DFT results

compound; functional; remark; reaction enthalpy at 298 K [kJ/mol]
exchange reaction Zn(C2H5)2(g) + Si2H6(g) → ZnH(C2H5)(g) + CH3CH2SiH2SiH3(g); PW6B95-D3(BJ)//ωB97X-D3(BJ); not checked against measurements; -20.9